Computed values

Boltzmann equation in r2SCAN run on Al6C3N2 (space group No. 166) finished: fraction of the phonon thermal conductivity carried by interband tunneling at 300 K (r2SCAN BTE) = 0.89 %, average phonon broadening relative to mode frequency at 300 K from the BTE with the r2SCAN functional = 0.74 %
Boltzmann equation in r2SCAN+rVV10 run on ZnHg2Te3 (space group No. 9) finished: fraction of the phonon thermal conductivity carried by interband tunneling at 300 K (r2SCAN BTE) = 17.72 %, κph anisotropy ratio (max/min, 300 K, r2SCAN-BTE) = 1.36, lattice contribution to the thermal conductivity along the least conducting axis at 300 K, calculated by solving the BTE with the r²SCAN functional = 0.47 W m⁻¹ K⁻¹, average phonon broadening relative to mode frequency at 300 K from the BTE with the r2SCAN functional = 6.33 %, mean κ_lat at T = 300 K obtained by solving the phonon Boltzmann equation with r2SCAN force constants = 0.57 W m⁻¹ K⁻¹
Boltzmann equation in r2SCAN run on In2MgGeN4 (space group No. 121) finished: fraction of the phonon thermal conductivity carried by interband tunneling at 300 K (r2SCAN BTE) = 0.14 %, κph anisotropy ratio (max/min, 300 K, r2SCAN-BTE) = 1.08, lattice contribution to the thermal conductivity along the least conducting axis at 300 K, calculated by solving the BTE with the r²SCAN functional = 59.05 W m⁻¹ K⁻¹, average phonon broadening relative to mode frequency at 300 K from the BTE with the r2SCAN functional = 0.39 %, mean κ_lat at T = 300 K obtained by solving the phonon Boltzmann equation with r2SCAN force constants = 62.31 W m⁻¹ K⁻¹, mean phonon thermal conductivity κph at 300 K and 20 nm grain size calculated with the r2SCAN functional = 7.64 W m⁻¹ K⁻¹
Boltzmann equation in r2SCAN run on melilite-type Be2Ho2SiO7 finished: fraction of the phonon thermal conductivity carried by interband tunneling at 300 K (r2SCAN BTE) = 7.35 %, maximum-to-minimum directional phonon thermal conductivity ratio at 300 K from the r²SCAN functional = 1.3, smallest principal value of the lattice thermal conductivity tensor at 300 K calculated with the r²SCAN functional = 6.81 W m⁻¹ K⁻¹, average frequency-normalised phonon broadening at 300 K at the r2SCAN level = 1.7 %, mean κ_lat at T = 300 K obtained by solving the phonon Boltzmann equation with r2SCAN force constants = 7.48 W m⁻¹ K⁻¹
Boltzmann equation in r2SCAN run on scheelite strontium tungsten oxide finished: fraction of the phonon thermal conductivity carried by interband tunneling at 300 K (r2SCAN BTE) = 8.04 %, κph anisotropy ratio (max/min, 300 K, r2SCAN-BTE) = 1.05, lattice contribution to the thermal conductivity along the least conducting axis at 300 K, calculated by solving the BTE with the r²SCAN functional = 3.02 W m⁻¹ K⁻¹, average phonon broadening relative to mode frequency at 300 K from the BTE with the r2SCAN functional = 2.24 %, mean κ_lat at T = 300 K obtained by solving the phonon Boltzmann equation with r2SCAN force constants = 3.12 W m⁻¹ K⁻¹, mean phonon thermal conductivity κph at 300 K and 20 nm grain size calculated with the r2SCAN functional = 1.69 W m⁻¹ K⁻¹; vs observed: thermal conductivity 3 W/(m K) (single crystal, 298 K)
Boltzmann equation in r2SCAN+rVV10 run on ordered GaTe0.25Se0.75 (space group No. 186) finished: fraction of the phonon thermal conductivity carried by interband tunneling at 300 K (r2SCAN BTE) = 0.00 %, κph anisotropy ratio (max/min, 300 K, r2SCAN-BTE) = 21.83, lattice contribution to the thermal conductivity along the least conducting axis at 300 K, calculated by solving the BTE with the r²SCAN functional = 0.82 W m⁻¹ K⁻¹, average phonon broadening relative to mode frequency at 300 K from the BTE with the r2SCAN functional = 0.80 %, mean κ_lat at T = 300 K obtained by solving the phonon Boltzmann equation with r2SCAN force constants = 12.19 W m⁻¹ K⁻¹, average lattice thermal conductivity at 300 K for a grain size of 20 nm (r2SCAN+rVV10) = 2.75 W m⁻¹ K⁻¹
Boltzmann equation in r2SCAN+rVV10 run on ordered Mg0.5Cd0.5Se (space group No. 31) finished: fraction of the phonon thermal conductivity carried by interband tunneling at 300 K (r2SCAN BTE) = 2.00 %, κph anisotropy ratio (max/min, 300 K, r2SCAN-BTE) = 1.37, lattice contribution to the thermal conductivity along the least conducting axis at 300 K, calculated by solving the BTE with the r²SCAN functional = 4.16 W m⁻¹ K⁻¹, average phonon broadening relative to mode frequency at 300 K from the BTE with the r2SCAN functional = 1.40 %, average κ_lat (r2SCAN+vdW, 300 K) = 4.9 W m⁻¹ K⁻¹
Boltzmann equation in r2SCAN run on ordered MgSiAs0.5P1.5 (space group No. 5) finished: fraction of the phonon thermal conductivity carried by interband tunneling at 300 K (r2SCAN BTE) = 0.54 %, κph anisotropy ratio (max/min, 300 K, r2SCAN-BTE) = 1.21, lattice contribution to the thermal conductivity along the least conducting axis at 300 K, calculated by solving the BTE with the r²SCAN functional = 18.41 W m⁻¹ K⁻¹, average phonon broadening relative to mode frequency at 300 K from the BTE with the r2SCAN functional = 0.62 %, mean κ_lat at T = 300 K obtained by solving the phonon Boltzmann equation with r2SCAN force constants = 19.90 W m⁻¹ K⁻¹